Calculated properties

Q: What does harmonic transition-state theory on optB88-vdW//rev-vdW-DF2 give for the reaction H2* → 2 H* on Si-terminated tetragonal WSi2(112) precovered with 9.6 N per nm² (1.24 nm² cell) (remark: the same calculation in rev-vdW-DF2 missed its lab check on clean surfaces' barriers; the surface itself rearranges; the layer rearranges into a lower form than its reference; the layer has a lower arrangement that the search missed; counts from the reactant's rearranged layer; the top may be too high, as its layer is in a higher form than the reactant's; may include a further rebuilding of the surface)?
A: The log10 kf(200 °C) in s⁻¹ is -3.9, the log10 kf(300 °C) in s⁻¹ is -1.3 and the log10 kf(400 °C) in s⁻¹ is 0.4.

Q: What does LC-ωPBE + transition-state theory with a kT/h prefactor give for a Ge dangling bond (backed by two Si and one Ge) near the interface of SiO2 on relaxed Si0.25Ge0.75(001) (0.9 Å into the Si0.25Ge0.75 from interface 1, total charge 0, reaction: Ge• + H2O → Ge-OH + H) (remark: one path at one site in one model; the released atom ends up bonded, not free; the products have a lower arrangement; not checked against measurements)?
A: The log10(k_rev/s⁻¹) with zero-point energy correction at 125 °C is 6.5 and the log10(k_rev/s⁻¹) with zero-point energy correction at 400 °C is 9.3.

Q: What does r2SCAN give for interstitial Si in monoclinic Al₇BN₈ (Cm) (chemically ordered alloy) (remark: this charge state isn't settled)?
A: The nearest-neighbour Si–N distance, charge state 0 is 1.77 Å.

Q: What does RPBE give for Si diffusion along the Σ5 (001) twist grain boundary in fcc Ir (remark: the same calculation in r2SCAN missed its lab check; may depend on the cell's width)?
A: The activation energy in the easiest direction minus the bulk value is -1.02 eV and the activation energy in the easiest direction minus the bulk value, plus the segregation energy is -1.75 eV.

Task: estimate the r2SCAN+rVV10 on r2SCAN geometries result for amorphous La₂O₃ with one added Ba atom (EF halfway between the valence and conduction band edges) (remark: not checked against measurements; a learned potential made the glass).
Answer: lowest-energy charge state 2 e

Task: estimate the r2SCAN result for an O atom (bonded to 1 In and 2 Ga; 3.40 Å from the defect) at interstitial H (charge -1; as a hydroxyl; nearest metals Ga at 2.3 Å, Ga at 2.5 Å, Ga at 2.6 Å, Ga at 2.7 Å and Ga at 2.9 Å) in amorphous In-Ga oxide (In:Ga = 1:5) (remark: such values missed their lab check; a learned potential made the glass; metals trap two of the electrons, and in HSE06 such forms are almost never as stable as charge +1; includes a lasting rearrangement of the glass).
Answer: ¹⁷O QCC (C_Q) 6.56 MHz and asymmetry ηQ of the quadrupole coupling tensor 0.32

Task: estimate the r2SCAN on HSE06 geometries result for S on C's site in C (Fd-3m) (charge +1, spin 1/2, about C3v symmetry, nucleus: S with 4 C at 1.69 to 1.82 Å, part of the defect and with the most spin) (remark: the isotropic part lacks core polarization).
Answer: isotropic hyperfine parameter a for ³³S 68.0 MHz and dipolar part T of the ³³S hyperfine tensor (A∥ = A_iso + 2T) 34.0 MHz

Q: What does HSE06 give for Sn on Si's site next to Zr on Si's site in alpha-quartz SiO2 (P3221) (charge +1, spin 1/2, about C1 symmetry, nucleus: O with 1 Sn at 2.01 Å and 1 Zr at 2.33 Å, with the most spin)?
A: The ¹⁷O HFC principal value Aii (lowest in magnitude) is 89.2 MHz, the ¹⁷O A-tensor eigenvalue of intermediate magnitude is 95.3 MHz, the ¹⁷O principal hyperfine coupling constant (largest in magnitude) is -312 MHz and the core-polarization contribution to the ¹⁷O isotropic hyperfine coupling constant is 117 MHz.

Q: What does RPBE//rev-vdW-DF2 give for CH3OH adsorbed on Ru(0001) precovered with 1.9 chd per nm² (1.59 nm² cell, chd: 1,3-cyclohexadiene) (remark: the same calculation in rev-vdW-DF2 missed its lab check on clean surfaces; the clean surface's cell may differ in width)?
A: The change in adsorption energy relative to the clean surface (positive = weaker binding) is 0.24 eV.

Q: What does HSE06 give for Mg on Al's site next to Zr on Al's site in α-Al2O3 (R-3c) (in its lowest form at each charge) (remark: the supercell may bias an open shell's anisotropy; not checked against measurements)?
A: The dE_f/dε_∥ ((001) biaxial strain, tension positive, charge state -1, EF = E_VBM) is -538 meV/%, the dE_f/dε for uniaxial stress ∥ [100] (ε > 0 in tension, q = -1, EF = E_VBM, min. over orientations) is -205 meV/% and the strain coefficient of the formation energy (tension positive) for uniaxial loading along [100] with free lateral relaxation, most positive over orientations, charge -1, Fermi level at EV is -174 meV/%.

Q: What does r2SCAN give for Mn substituting for Si at the coincidence interface of C54 TiSi2(001) with N-terminated wurtzite AlN(000-1) (substituting on the most open Si site, one solute atom per 0.79 nm², matched at 4:9 surface cells, rotated by 0.1°, AlN strained by 2.5% and 1.9%, with a the shortest axis and c the longest) (remark: not checked against measurements; an idealized interface, with no sites tried inside the AlN)?
A: The segregation energy E_seg (zero: solute substituting in bulk TiSi₂, negative: bound) is -1.04 eV.

Q: What does r2SCAN ΔSCF on r2SCAN+rVV10 geometries give for a surface Zr atom (bonded to 6 O; 1.3 Å below the adsorbate-free surface's top heavy atom) beside the adsorbed product of the step O-H* + (O)2Zr(C5H5)(NMe2)* → (O)3Zr(C5H5)* + HNMe2 (earlier: ZrCp(NMe2)3 binds at O-H and loses NMe2 as HNMe2, then the grafted group loses NMe2 as HNMe2 to another O-H) on hydroxylated monoclinic ZrO2(-111), with 4.5 bridging OH per nm² (coverage 0.75 per nm²) (remark: its lab check passed, but had no case like this; its calibration, in a metal, may not carry over; the product may have lower forms; less sure for a transition metal in a compound)?
A: The Zr 3d5/2 binding energy (referenced to the vacuum level of the adsorbate-free surface, calibrated to one measured line) is 186.03 eV.